| compound | symmetry | method | bulk modulus [GPa] |
|---|---|---|---|
| KLiTa4Te3 | #63 | r2SCAN | 38 |